DFT results

According to r2SCAN, AgMg$_{2}$GaS$_{4}$ (space group I-42m) has a conduction-band effective mass parallel to the ab plane of 0.25 m0 and an electron effective mass m$_{e}$* along the c direction of 0.27 m0.
According to r2SCAN, GdYO2 (space group P63/mmc) has a net magnetic moment μ of 0.00 Bohr magnetons per atom.
At the r2SCAN level, BaPdZnIn (space group R3m) shows a DOS at the Fermi level of 0.37 per eV per atom.
According to HSE06, BaIrF$_{6}$ (space group R-3) has a calculated band gap E$_{g}$ of 2.15 eV.
At the r2SCAN+U level, MgCr$_{3}$O$_{9}$ (space group Cc) shows a formation enthalpy of -1.87 eV atom⁻¹.
According to r2SCAN+rVV10, yellow-phase RbPbI$_{3}$ has a Rb 4p electron count per atom (filled states) of 6.0, a centroid of the occupied Rb 4p PDOS (E$_{VBM}$ = 0) of -10.23 eV, a Pb 6s electron count per atom (filled states) of 2.0, a centroid of the occupied Pb 6s PDOS (E$_{VBM}$ = 0) of -6.87 eV, a Pb 6p electron count per atom (filled states) of 1.6 and an I 5p electron count per atom (filled states) of 5.4.
According to r2SCAN+rVV10, Rb$_{3}$Ce$_{3}$YS$_{8}$ (space group R-3m) has a net magnetic moment μ of 0.13 Bohr magnetons per atom.
According to r2SCAN+rVV10, CoPdSe$_{4}$ (space group P2/m) has a 450 nm reflectance of 56 %, a 550 nm reflectance of 57 %, a 633 nm reflectance of 56 % and a 650 nm reflectance of 57 %.
According to r2SCAN, CdVO3F (space group P21/m) has a F 2p electron count per atom (filled states) of 5.7 and a centroid of the occupied F 2p PDOS (E$_{VBM}$ = 0) of -2.86 eV.
According to r2SCAN+SOC, Na10SrSn12 (space group I-43m) has a VB spin splitting of 5 meV, a VB spin-splitting coefficient α of 0.10 eV Å and a SOC-induced conduction-band spin splitting of 0.00 meV.
According to r2SCAN, YNi$_{4}$Cu$_{8}$ (space group I4/mmm) has a formation enthalpy of -0.09 eV atom⁻¹.
At the r2SCAN+U+rVV10 level, TlTi$_{2}$Cl$_{6}$ (space group C2/m) shows a m$_{h}$* along b of 3.3 m0, a hole mass along an axis tilted 20° from [10−1] of 4.8 m0 and a hole mass along an axis tilted 13° from [101] of 30 m0.
At the r2SCAN level, PtSbAs (space group P2$_{1}$/c) shows an intraband plasma frequency of 2.42 eV, an RMS Fermi velocity of 5.79 ×10⁵ m/s, a resistivity–mean free path product (ρλ) of 51.5 ×10⁻¹⁶ Ω m², a minimum plasma frequency of 2.21 eV, an ω$_{p}$,max of 2.67 eV and an electrical resistivity times electron mean free path (ρ·λ) for transport along the best axis of 44.0 ×10⁻¹⁶ Ω m².
At the r2SCAN+U level, tavorite LiFe(SO4)F (space group P-1) shows a bulk modulus of 61 GPa.
At the r2SCAN level, CaNi$_{6}$Sb$_{4}$ (space group P-6m2) shows an average imaginary part of the interband relative permittivity (800–2500 nm) of 34.
According to r2SCAN+rVV10, Rb$_{2}$K$_{2}$HgSb$_{2}$ (space group R-3m) has a hole eff. mass (ab plane) of 2.1 m0 and a c-axis hole effective mass of 3.1 m0.
According to r2SCAN, Ca$_{2}$Rh$_{4}$ZnAs$_{3}$ (space group P-4m2) has an absorptive part of the interband relative permittivity at 0.5 eV of 46, an absorptive part of the interband relative permittivity at 0.75 eV of 38, an absorptive part of the interband relative permittivity at 1 eV of 32, an absorptive part of the interband relative permittivity at 1.25 eV of 31, an absorptive part of the interband relative permittivity at 1.5 eV of 21 and an absorptive part of the interband relative permittivity at 2 eV of 16.
At the r2SCAN level, SrMgInSn$_{2}$ (space group I-4m2) shows a bulk resistivity times mean free path along the axis where the product is largest of 34.3 ×10⁻¹⁶ Ω m².
According to r2SCAN+rVV10, Y$_{4}$SiTe$_{2}$S (space group P2/m) has an avg. Bader vol. (Y) of 16.4 Å³, an avg. Bader vol. (Si) of 34.1 Å³, an avg. Bader vol. (Te) of 39.4 Å³ and an avg. Bader vol. (S) of 29.1 Å³.
According to r2SCAN, La$_{3}$Ni$_{2}$In$_{4}$ (space group C2/m) has an absorptive part of the interband relative permittivity at 3 eV of 12 and an absorptive part of the interband relative permittivity at 5 eV of 6.8.
According to r2SCAN+rVV10, β-HgS has a bulk modulus of 62 GPa. Experiment gives HgS (α (cinnabar), P3121) a bulk modulus of 19.4 GPa (298 K).
According to r2SCAN, Y$_{3}$Co$_{2}$Au (space group P4/mmm) has an intraband plasma frequency of 3.55 eV, an RMS Fermi velocity of 4.57 ×10⁵ m/s, a resistivity–mean free path product (ρλ) of 19.6 ×10⁻¹⁶ Ω m², a minimum plasma frequency of 2.05 eV, an ω$_{p}$,max of 4.10 eV and an electrical resistivity times electron mean free path (ρ·λ) for transport along the best axis of 15.2 ×10⁻¹⁶ Ω m².
According to r2SCAN, Mg$_{3}$Al (space group Pm-3m) (remark: metallic, and in good metals electrons carry most of the heat) has a κ$_{el}$ at 300 K from the Wiedemann–Franz relation of 130 W/m-K, a bulk-to-shear modulus ratio of 1.74, a longitudinal sound velocity of 6.52 km s⁻¹, a transverse sound velocity of 3.72 km s⁻¹, an average sound velocity of 4.13 km s⁻¹, a Θ$_{D}$ of 448 K and a κ$_{ph}$,min of 1.0 W/m-K.
According to r2SCAN, W$_{5}$NiIr$_{6}$ (space group Immm) has a principal EFG component V$_{zz}$ at the Ni site of -2.14 ×10²¹ V/m², a nickel electric field gradient (EFG) asymmetry parameter of 0.02, a modulus of the nickel nuclear quadrupole coupling e²Qq/h of 8.37 MHz and a highest zero-field quadrupole resonance frequency of the Ni nuclei of 4.18 MHz.